* tetragonal Sc5SnGe2 (I4/mcm, No. 140): r2SCAN meta-GGA total spin moment M_spin with spin–orbit coupling (SOC) 1.02 μB per formula unit
* Sr3Ca2Sb3 (P63/mcm): r2SCAN+rVV10 total spin moment M_spin with spin–orbit coupling (SOC) 0.98 μB per formula unit
* monoclinic Ag3SnI2F6 (C2/m, No. 12): r2SCAN meta-GGA total spin moment M_spin with spin–orbit coupling (SOC) 0.41 μB per formula unit
* monoclinic Rb3TlF7 (Cm, No. 8): r2SCAN meta-GGA total spin moment M_spin with spin–orbit coupling (SOC) 1.00 μB per formula unit
* trigonal LiLa2Fe2Po2O12 (P3, No. 143): r2SCAN+U total spin moment M_spin with spin–orbit coupling (SOC) 8.99 μB per formula unit
* cubic Rb4KHg3F12 (Im-3m, No. 229): r2SCAN meta-GGA total spin moment M_spin with spin–orbit coupling (SOC) 0.96 μB per formula unit
* orthorhombic Sc5Ga2Te2 (Cmce, No. 64): r2SCAN meta-GGA total spin moment M_spin with spin–orbit coupling (SOC) 2.98 μB per formula unit
* hexagonal Ba2Sr3Bi3 (P6_3/mcm, No. 193): r2SCAN+rVV10 total spin moment M_spin with spin–orbit coupling (SOC) 0.84 μB per formula unit
* LaZnTl (P63/mmc): r2SCAN meta-GGA total spin moment M_spin with spin–orbit coupling (SOC) 0.12 μB per formula unit
* tetragonal CsIrGe (P4/nmm, No. 129): r2SCAN+rVV10 total spin moment M_spin with spin–orbit coupling (SOC) 0.10 μB per formula unit
* cubic Hf6InBi (Pm-3, No. 200): r2SCAN meta-GGA total spin moment M_spin with spin–orbit coupling (SOC) 0.42 μB per formula unit
* orthorhombic Ti5AuSn3 (Ima2, No. 46): r2SCAN meta-GGA total spin moment M_spin with spin–orbit coupling (SOC) 0.75 μB per formula unit
* Ta8O13(SO4)8 (R-3): r2SCAN meta-GGA total spin moment M_spin with spin–orbit coupling (SOC) 2.00 μB per formula unit
* Pa3N4Se (P4/mmm): r2SCAN meta-GGA total spin moment M_spin with spin–orbit coupling (SOC) 0.92 μB per formula unit
* Sc8CuTe3 (Pm): r2SCAN meta-GGA total spin moment M_spin with spin–orbit coupling (SOC) 0.08 μB per formula unit
* CsRb2Pa3S8 (Cm): r2SCAN+rVV10 total spin moment M_spin with spin–orbit coupling (SOC) 0.23 μB per formula unit